First-principles data

G0W0@r2SCAN, with the vacuum from r2SCAN gives the (111) face of Sc3YO6 (Ia-3, No. 206) an electron affinity χ of the lowest-energy surface from G_0W_0 of 1.36 eV and a G₀W₀ ionization energy (IE) of the lowest-energy facet of 7.60 eV.

G0W0@r2SCAN, with the vacuum from r2SCAN gives the (100) face of zircon-type yttrium arsenate (I4_1/amd, No. 141) an electron affinity χ of the lowest-energy surface from G_0W_0 of 2.58 eV and a G₀W₀ ionization energy (IE) of the lowest-energy facet of 9.76 eV.

G0W0@r2SCAN, with the vacuum from r2SCAN predicts that the (001) face of powellite (calcium molybdate) has an electron affinity χ of the lowest-energy surface from G_0W_0 of 3.18 eV and a G₀W₀ ionization energy (IE) of the lowest-energy facet of 8.89 eV.

G0W0@r2SCAN, with the vacuum from r2SCAN gives the (110) face of diopside (calcium magnesium metasilicate) (C2/c, No. 15) (remark: about 0.9 eV more on a face of like energy) an electron affinity χ of the lowest-energy surface from G_0W_0 of 1.13 eV and a G₀W₀ ionization energy (IE) of the lowest-energy facet of 9.66 eV.